DD-PBE0 on HSE06 geometries gives Zr at the Al position next to Zn at the Al position (Zr_{Al}–Zn_{Al}) in sapphire (Al2O3) (charge +1, spin 1/2, about C1 symmetry, nucleus: O with 3 Al at 1.86 to 2.02 Å, with the most spin) a ¹⁷O isotropic hyperfine coupling constant of -54.2 MHz, a ¹⁷O anisotropic hfi parameter (A∥ − a)/2 of -115 MHz, a quadrupolar coupling constant χ of oxygen-17 of -12.8 MHz and a N↑ − N↓ in the atom's Voronoi cell of 0.729 electrons.
r2SCAN on HSE06 geometries gives Ir at the Ti position (Ir_{Ti}) in rutile (TiO2) (charge +2, spin 3/2, about D2h symmetry, nucleus: O with 1 Ir at 1.90 Å and 2 Ti at 2.06 Å, 1.9 Å from the atom with the most spin, mean of 4 alike) (remark: in a test radical the isotropic part was over 25% off the all-electron value) a ¹⁷O isotropic hyperfine coupling constant of -10.5 MHz and a ¹⁷O anisotropic hfi parameter (A∥ − a)/2 of 7.13 MHz.
PBEsol on HSE06 geometries predicts that Al on Hf's site next to Sc on Hf's site in HfO2 in Pca21 (charge -1, spin 1/2, about C1 symmetry, nucleus: O with 1 Al at 1.91 Å, 1 Hf at 2.29 Å and 1 Sc at 2.57 Å, with the most spin) (remark: this charge is never the stable one; the electron may be partly the host's own) has a ¹⁷O isotropic hyperfine coupling constant of -27.7 MHz, a ¹⁷O anisotropic hfi parameter (A∥ − a)/2 of -91.6 MHz, a quadrupolar coupling constant χ of oxygen-17 of -9.12 MHz and a N↑ − N↓ in the atom's Voronoi cell of 0.608 electrons.
HSE06 predicts that Li at the Zn position next to antisite Ga on the Zn sublattice (Li_{Zn}–Ga_{Zn}) in InGaZnO4 in #10 (Ga and Zn ordered in rows, charge +1, spin 1/2, about C1 symmetry, nucleus: O with 1 Ga at 1.92 Å, 1 Li at 2.01 Å and 1 Zn at 2.04 Å, with the most spin) has a ¹⁷O isotropic hyperfine coupling constant of -50.0 MHz, a ¹⁷O anisotropic hfi parameter (A∥ − a)/2 of -127 MHz, a quadrupolar coupling constant χ of oxygen-17 of -13.8 MHz, an EFG asymmetry parameter η of 0.34, a N↑ − N↓ in the atom's Voronoi cell of 0.842 electrons and an atomic s spin population ρ_s (PAW sphere) of 0.012 electrons.
r2SCAN on HSE06 geometries gives Mg on Zr's site next to interstitial H in monoclinic ZrO2 in P21/c (charge 0, spin 1/2, about C1 symmetry, nucleus: O with 1 H at 1.74 Å, 2 Zr at 2.07 to 2.12 Å and 1 Mg at 2.11 Å, 2.7 Å from the atom with the most spin) (remark: this charge is never the stable one; in a test radical the isotropic part was over 25% off the all-electron value) a ¹⁷O isotropic hyperfine coupling constant of -9.60 MHz and a ¹⁷O anisotropic hfi parameter (A∥ − a)/2 of -7.08 MHz.
PBEsol on HSE06 geometries gives S at the O position next to Al at the Si position (S_{O}–Al_{Si}) in α-quartz SiO2 in #154 (charge 0, spin 1/2, about C1 symmetry, nucleus: O with 1 Si at 1.59 Å and 1 Al at 1.69 Å, 3.01 Å from the atom with the most spin) a ¹⁷O isotropic hyperfine coupling constant of -0.24 MHz, a ¹⁷O anisotropic hfi parameter (A∥ − a)/2 of -4.77 MHz, a quadrupolar coupling constant χ of oxygen-17 of -3.55 MHz and a N↑ − N↓ in the atom's Voronoi cell of 0.029 electrons.
r2SCAN on HSE06 geometries predicts that W at the Hf position (W_{Hf}) in HfZrO4 in #7 (polar orthorhombic phase, Hf and Zr in alternate (001) planes, charge -1, spin 3/2, about C1 symmetry, nucleus: O with 1 Hf at 2.03 Å and 2 Zr at 2.03 to 2.14 Å, 2.8 Å from the atom with the most spin) (remark: in a test radical the isotropic part was over 25% off the all-electron value) has a ¹⁷O isotropic hyperfine coupling constant of -10.4 MHz and a ¹⁷O anisotropic hfi parameter (A∥ − a)/2 of -1.02 MHz.
HSE06 predicts that Al at the Sn position next to Al at the Sn position (Al_{Sn}–Al_{Sn}) in tetragonal rutile SnO2 (charge -1, spin 1/2, about Cs symmetry, nucleus: O with 2 Al at 2.11 to 2.16 Å and 1 Sn at 2.21 Å, with the most spin) has a ¹⁷O isotropic hyperfine coupling constant of -53.4 MHz, a ¹⁷O anisotropic hfi parameter (A∥ − a)/2 of -132 MHz, a quadrupolar coupling constant χ of oxygen-17 of -13.7 MHz, an EFG asymmetry parameter η of 0.12, a N↑ − N↓ in the atom's Voronoi cell of 0.909 electrons and an atomic s spin population ρ_s (PAW sphere) of 0.013 electrons.
r2SCAN on HSE06 geometries predicts that N on O's site next to interstitial H in MgO in Fm-3m (charge +1, spin 1/2, about Cs symmetry, nucleus: O with 6 Mg at 2.05 to 2.12 Å, 3.0 Å from the atom with the most spin, mean of 2 alike) (remark: in a test radical the isotropic part was over 25% off the all-electron value) has a ¹⁷O isotropic hyperfine coupling constant of -1.05 MHz and a ¹⁷O anisotropic hfi parameter (A∥ − a)/2 of -2.71 MHz.
DD-PBE0 on HSE06 geometries predicts that Au on Ge's site in rutile GeO2 in P42/mnm (charge -1, spin 1, about D2h symmetry, nucleus: O with 3 Ge at 1.85 to 1.90 Å, 4.39 Å from the atom with the most spin, mean of 2 alike) has a ¹⁷O isotropic hyperfine coupling constant of -9.70 MHz, a ¹⁷O anisotropic hfi parameter (A∥ − a)/2 of -1.06 MHz, a quadrupolar coupling constant χ of oxygen-17 of 7.67 MHz and a N↑ − N↓ in the atom's Voronoi cell of 0.012 electrons.
HSE06 predicts that N at the O position next to Ga at the Zn position (N_{O}–Ga_{Zn}) in zincite (ZnO) (charge +1, spin 1/2, about Cs symmetry, nucleus: O with 4 Zn at 1.94 to 2.03 Å, 3.16 Å from the atom with the most spin) has a ¹⁷O isotropic hyperfine coupling constant of -9.67 MHz, a ¹⁷O anisotropic hfi parameter (A∥ − a)/2 of -8.98 MHz, a quadrupolar coupling constant χ of oxygen-17 of -0.98 MHz, an EFG asymmetry parameter η of 0.17, a N↑ − N↓ in the atom's Voronoi cell of 0.051 electrons and an atomic s spin population ρ_s (PAW sphere) of 0.002 electrons.
r2SCAN on HSE06 geometries predicts that Mn at the Ti position (Mn_{Ti}) in tetragonal SrTiO3 in #140 (charge -2, spin 5/2, about Ci symmetry, nucleus: O with 1 Ti at 1.81 Å, 1 Mn at 2.08 Å and 4 Sr at 2.66 to 2.85 Å, 2.08 Å from the atom with the most spin, mean of 6 alike) (remark: some of the distortion may be the host's own; in a test radical the isotropic part was over 25% off the all-electron value) has a ¹⁷O isotropic hyperfine coupling constant of -10.8 MHz and a ¹⁷O anisotropic hfi parameter (A∥ − a)/2 of -1.02 MHz.
HSE06 predicts that an O vacancy next to La at the Hf position (V_{O}–La_{Hf}) in hafnon (HfSiO4) (charge +2, spin 1/2, about C1 symmetry, nucleus: O with 1 Si at 1.65 Å and 2 Hf at 2.10 to 2.88 Å, with the most spin) (remark: the defect's images may have set the spin's place) has a ¹⁷O isotropic hyperfine coupling constant of -54.4 MHz, a ¹⁷O anisotropic hfi parameter (A∥ − a)/2 of -94.8 MHz, a quadrupolar coupling constant χ of oxygen-17 of -9.73 MHz, an EFG asymmetry parameter η of 0.76, a N↑ − N↓ in the atom's Voronoi cell of 0.581 electrons and an atomic s spin population ρ_s (PAW sphere) of 0.011 electrons.
PBEsol on HSE06 geometries predicts that a La vacancy next to F at the O position (V_{La}–F_{O}) in hexagonal La2O3 (charge -3, spin 1/2, on the O site with 4 La at a mean 2.39 Å, about Cs symmetry, nucleus: O with 4 La at 2.33 to 2.43 Å, 2.43 Å from the atom with the most spin, mean of 2 alike) has a ¹⁷O isotropic hyperfine coupling constant of -0.05 MHz, a ¹⁷O anisotropic hfi parameter (A∥ − a)/2 of -2.80 MHz, a quadrupolar coupling constant χ of oxygen-17 of 0.83 MHz and a N↑ − N↓ in the atom's Voronoi cell of 0.058 electrons.
PBEsol on HSE06 geometries predicts that Zn at the Y position (Zn_{Y}) in cubic Y2O3 (charge 0, spin 1/2, on the Y site with 6 O at a mean 2.28 Å, about C1 symmetry, nucleus: O with 1 Zn at 2.21 Å and 3 Y at 2.29 to 2.33 Å, 2.95 Å from the atom with the most spin) (remark: a lower, rearranged state exists) has a ¹⁷O isotropic hyperfine coupling constant of -3.08 MHz, a ¹⁷O anisotropic hfi parameter (A∥ − a)/2 of -11.2 MHz, a quadrupolar coupling constant χ of oxygen-17 of -2.79 MHz and a N↑ − N↓ in the atom's Voronoi cell of 0.074 electrons.
PBEsol on HSE06 geometries predicts that a H interstitial next to C at the O position (H_{i}–C_{O}) in bixbyite In2O3 (charge 0, spin 1/2, about C1 symmetry, nucleus: O with 4 In at 2.18 to 2.25 Å and 1 H at 2.19 Å, 2.83 Å from the atom with the most spin) (remark: this charge is never the stable one) has a ¹⁷O isotropic hyperfine coupling constant of -13.6 MHz, a ¹⁷O anisotropic hfi parameter (A∥ − a)/2 of -8.13 MHz, a quadrupolar coupling constant χ of oxygen-17 of 1.01 MHz and a N↑ − N↓ in the atom's Voronoi cell of 0.050 electrons.